DFT results

an intermediate of the gas-phase ligand exchange RuOF4 + AlI3 → RuOF3I + AlFI2 (singlet, with both the old and the new bonds) was studied in ωB97X-D3(BJ), where its Ru-F distance (bond that the reaction breaks) equals 2.32 Å, its Ru-F Mayer bond order (bond that the reaction breaks) equals 0.26, its Al-I distance (bond that the reaction breaks) equals 2.72 Å, its Al-I Mayer bond order (bond that the reaction breaks) equals 0.48, its Ru-I distance (bond that the reaction forms) equals 2.63 Å and its Ru-I Mayer bond order (bond that the reaction forms) equals 0.93. An O atom (neighbours Zn at 1.88 Å (which has 4 O), Zn at 1.94 Å (5 O), Zn at 1.98 Å (4 O), Zn at 2.01 Å (4 O)) in amorphous InZnO_x (In/Zn = 1/5) (defect-free, quenched sample 4, 1 eV broadening, energy scale calibrated to ZnO's measured peak) was studied in LAK with a full core hole on r2SCAN geometries (remark: such values missed their lab check; a learned potential made the glass), where its onset of the O K-edge absorption (where the cross-section reaches 0.25 Mb) equals 531.96 eV, its centroid of the O K-edge absorption (over 528 to 548 eV) equals 538.83 eV, its peak energy of the O K-edge absorption (1st of 4 peaks) equals 533.5 eV, its peak energy of the O K-edge absorption (2nd of 4 peaks) equals 537.3 eV, its peak energy of the O K-edge absorption (3rd of 4 peaks) equals 540.2 eV and its peak energy of the O K-edge absorption (4th of 4 peaks) equals 545.1 eV. Within ωB97M-V//r2SCAN+rVV10, WF6 adsorbed on AlN(10-10) carrying a single NH2 on every top-layer Al and a single H on every top-layer N (coverage 1.08 per nm², intact) (remark: not checked against measurements; at best metastable, as a reacted form is lower in r2SCAN+rVV10; a bond of the surface opens) is found to have an adsorption energy (negative if bound) of -1.30 eV. the elementary reaction Ta(NH2)I4* + H* → Ta(NH2)I3* + HI* on ε-TaN(10-11) with N termination was studied in rev-vdW-DF2 (remark: this method missed its lab check; the barrier may be far too high, as the path may not begin at the reactant's lowest pose; no saddle, and the path may rise further), where its energy of the proposed path's top above the separately adsorbed reactants equals 2.28 eV. Within HSE06 on r2SCAN geometries, an O atom (bonded to 2 In and 2 Zn; 3.74 Å from the defect) at interstitial H (charge +1; as a hydroxyl; nearest metals In at 2.5 Å, In at 2.6 Å, Zn at 2.7 Å, In at 2.8 Å and Zn at 2.9 Å) in amorphous InZnO_x (In/Zn = 2/1) (remark: such values missed their lab check; a learned potential made the glass) is found to have a quadrupole coupling C_Q of ¹⁷O of 2.12 MHz. N(CH3)2 adsorbed on Al-terminated Al3Ti(110) precovered with 8.6 C per nm² (1.4 nm² cell) was studied in optB88-vdW//rev-vdW-DF2 (remark: the same calculation in rev-vdW-DF2 missed its lab check on clean surfaces; the surface itself rearranges; the layer rearranges into a lower form than its reference; the layer has a lower arrangement that the search missed; may include a further rebuilding of the surface), where its formation energy (against CH4(g), NH3(g) and H2(g)) equals -0.55 eV and its change in adsorption energy from the clean surface (positive if weaker) equals -1.21 eV. the aqueous cleavage of the Hf-N bond of Hf(OH)3-NH2 (a cluster model of the oxidised surface of a nitride of Hf) by HCl (3 further explicit waters, etchant at 1 mol/L, its parts already together, a path on which the metal first binds the new group) was studied in ωB97M-V/SMD//B3LYP-D4 (remark: this method missed its lab check; includes the metal's uptake of water; the metal may hold too few waters), where its Gibbs energy of the reactant complex relative to the separated reactants (25 °C) equals -162.6 kJ/mol, its Gibbs energy of the first transition state relative to the separated reactants (Hf-Cl forms, 25 °C) equals -122.1 kJ/mol, its Gibbs energy of the intermediate relative to the separated reactants (with the bond whole and a new group other than water on the metal, 25 °C) equals -159.5 kJ/mol, its Gibbs energy of the second transition state relative to the separated reactants (Hf-N breaks and H transfer, 25 °C) equals -98.1 kJ/mol and its Gibbs energy of the product complex relative to the separated reactants (25 °C) equals -157.4 kJ/mol. Within DFT (LDA), polar Pca2₁ Hf0.25Zr0.75O2 containing Mg on 6.25% of cation sites together with compensating O-site vacancies on 3.12% of O sites (stress-free, one quasi-random Zr23Hf7Mg2O62 cell) is found to have a mean static permittivity (at fixed strain) of 24.7, a static permittivity along the long axis a (at fixed strain) of 20.5, a static permittivity along b (at fixed strain) of 25.1 and a static permittivity along the polar axis c (at fixed strain) of 28.4. Within rev-vdW-DF2//r2SCAN+rVV10, the reaction O-H* + (O)2Al(OiPr)* → (O)3Al* + iPrOH (later ligand exchange; following O-H* + AlMe2(OiPr) → O-AlMe(OiPr)* + CH4 and then O-H* + O-AlMe(OiPr)* → (O)2Al(OiPr)* + CH4; the grafted Al is bonded to two O and one OH of the surface) on hydroxylated α-Al2O3(0001) with 15.3 bridging OH/nm² (1.37 nm² cell) (remark: r2SCAN+rVV10 missed its lab check on barriers) is found to have an activation barrier of 0.67 eV, a reverse barrier (from the adsorbed products) of 0.27 eV and an overall barrier (largest rise from any state to a later one, desorption included) of 1.77 eV. Ir on the B site in Al7BN8 [#8] (an ordered alloy) was studied in DD-RSH-CAM (remark: spin-orbit coupling matters here, and is left out; less sure for a partly filled d or f shell), where its transition level above valence band (-1/-2) equals 4.50 eV, its transition level below conduction band (-1/-2) equals 1.40 eV, its transition level above valence band (-2/-3) equals 5.12 eV and its transition level below conduction band (-2/-3) equals 0.77 eV. An O atom (bonded to 4 Zn; 3.95 Å from the defect) at interstitial H (charge +1; as a hydroxyl; nearest metals Zn at 2.4 Å, In at 2.7 Å, In at 2.7 Å, Zn at 2.9 Å and Zn at 3.0 Å) in amorphous InGaZnO_x (In/Ga/Zn molar ratio 2/1/3) was studied in DFT (r2SCAN) (remark: not checked against measurements; a learned potential made the glass; without the cell's charged background, about 0.2 eV higher per unit of positive charge; with the core hole its sign may differ), where its initial-state O 1s binding-energy shift (relative to its element's mean in the defect-free film) equals -0.09 eV and its initial-state O 1s binding-energy shift (relative to the same atom without the defect) equals 0.04 eV. Within r2SCAN-D4/SMD//B3LYP-D4, aqueous-phase Si–C bond cleavage by H2O in a SiF3-CH3 cluster model of low-k organosilicate glass (6 further explicit waters, in pure water, associative path) (remark: this method missed its lab check; the change with temperature is unreliable) is found to have a log10 of the Eyring rate per bond in s⁻¹ (80 °C, in pure water) of -7.1 and a log10 of the Eyring rate per bond in s⁻¹ (160 °C, in pure water) of -5.2. the reaction CH3* → CH2* + H* on Si-terminated Mo3Si(110) precovered with 7.4 CH3 per nm² (1.35 nm² cell) was studied in harmonic transition-state theory on r2SCAN+rVV10//rev-vdW-DF2 (remark: the same calculation in rev-vdW-DF2 missed its lab check on clean surfaces' barriers; the layer has a lower arrangement that the search missed; the barrier may be too high, as the path starts above the reactants' lowest state), where its log10 of the forward rate constant in s⁻¹ (200 °C) equals 2.8, its log10 of the forward rate constant in s⁻¹ (300 °C) equals 4.6 and its log10 of the forward rate constant in s⁻¹ (400 °C) equals 5.9. The band of the rock of CH3 bonded to Ru (the lower in wavenumber of 2 such; one mode per cell) at the reacting site after the step InMe3 → InMe2* + Me* on Ru(0001), with a quarter layer of O in hcp hollows (2×2) (1.0 nm² cell) was studied in rev-vdW-DF2 (remark: such values missed their lab check in r2SCAN+rVV10; the product may have lower forms), where its harmonic wavenumber equals 612 cm-1. Within rev-vdW-DF2, an ordered monolayer of the phosphonic acid C12H24F3O3P (R-PO(OH)2 → RPO3H* + ½ H2, R = 12,12,12-trifluorododecyl) on clean Cu(100) single-crystal surface (4.51 molecules per nm², 2 per cell) (remark: this kind of calculation missed its lab check; such tilts were far too large) is found to have a mean tilt of the tails from the surface normal of 36.5 degrees. Within HSE06 ΔSCF on r2SCAN geometries, Mg on the In site complexed with interstitial H in zinc blende InP [#216] (charge 0, atom: P with 1 H at 1.41 Å and 3 In at 2.58 Å, 1.4 Å from the defect) (remark: such values missed their lab check, which had only other elements; one k-point can split like atoms by about 0.3 eV) is found to have a core-level P 2p binding-energy shift (relative to the perfect crystal) of 0.81 eV. Within B3LYP-D4/C-PCM, the first intermediate in the aqueous cleavage of the Si-Ge bond of SiH(OH)2-GeH3 (a cluster model of SiGe) by water (helped by H3PO4) (3 further explicit waters, etchant at 1 mol/L, associative path; at this point: adduct) is found to have a Si-Ge distance (bond to the leaving group) of 2.425 Å. Within optB88-vdW//rev-vdW-DF2, the reaction Rh(C2H4)2(Cp)* + H* → Rh(C2H4)2* + CpH* on Rh(111) precovered with 12.7 H per nm² (1.57 nm² cell) (remark: the same calculation in rev-vdW-DF2 missed its lab check on clean surfaces' barriers; the barrier may be too high, as the path starts above the reactants' lowest state; only an estimate, as no saddle converged; the clean surface's cell may differ in width; the clean surface's value is doubtful) is found to have an energy of the transition state less that on the clean surface, both relative to the gas of 1.52 eV. An In atom (bonded to 6 O at 2.13 to 2.49 Å) in amorphous InGaZnO_x (In/Ga/Zn molar ratio 5/1/3) (defect-free, quenched sample 5) was studied in DFT (r2SCAN) (remark: such values missed their lab check, which had only other elements; a learned potential made the glass), where its quadrupole coupling C_Q of ¹¹⁵In equals 140 MHz and its field-gradient asymmetry η equals 0.17. Within r2SCAN+rVV10//rev-vdW-DF2, the surface reaction Ru(C2H5)Cl(CO)3_ads → Ru(C2H4)Cl(CO)3_ads + H_ads on RuAl(110), Al/Ru termination (remark: this method puts whole depositions too far uphill; a ligand is bound by another atom than usual; the slab's lower magnetic state isn't used) is found to have a reaction energy (each species adsorbed separately) of -0.49 eV. Within RPBE on rescaled r2SCAN geometries, S_i migration in Ti [#194] (remark: not checked against measurements) is found to have a migration barrier for diffusion within the (001) plane (without zero-point energy) of 1.13 eV and a migration barrier for diffusion within the (001) plane (with zero-point energy from r2SCAN) of 1.10 eV. Within DFT (r2SCAN), Mg on the B site complexed with N on the B site in hexagonal BN (at the measured lattice, charge 0, C1 symmetry, atom: the defect's N, with 3 N as neighbours) is found to have a single-atom (Einstein) wavenumber (stiffest axis, with all other atoms held) of 1092 cm-1, a single-atom (Einstein) wavenumber (middle axis, with all other atoms held) of 972 cm-1 and a single-atom (Einstein) wavenumber (softest axis, with all other atoms held) of 310 cm-1. Within transition-state theory on r2SCAN+rVV10, a single F adatom on monolayer MoTe2 (remark: this method missed its lab check on barriers; may depend on the cell and k-mesh) is found to have a rate per path of hopping in the easiest direction (25 °C) of 3.8e+09 s⁻¹, a rate per path of hopping in the easiest direction (100 °C) of 1.8e+10 s⁻¹, a rate per path of hopping in the easiest direction (250 °C) of 1e+11 s⁻¹ and a rate per path of hopping in the easiest direction (400 °C) of 2.7e+11 s⁻¹. Within r2SCAN ΔSCF on r2SCAN+rVV10 geometries, a C atom (in C4H8O; bonded to 2 H and 2 C; one of 2 alike) of reacted butanal (inserted into a surface Si-Si bond) on silicon (100) surface (2×1) whose dimers each carry one hydrogen atom and one OH group, with all the groups on the same side of the row (coverage 0.85 per nm²) (remark: not checked against measurements; the surface is metastable, as it has a lower form; other products may be lower) is found to have a core-level C 1s binding-energy shift (relative to C bonded to 2 H and 2 C in gaseous butanal, a mean over 2 such atoms) of -1.54 eV, an initial-state part of the C 1s shift (relative to C bonded to 2 H and 2 C in gaseous butanal, a mean over 2 such atoms) of -0.23 eV and a final-state (screening) part of the C 1s shift (relative to C bonded to 2 H and 2 C in gaseous butanal, a mean over 2 such atoms) of -1.31 eV.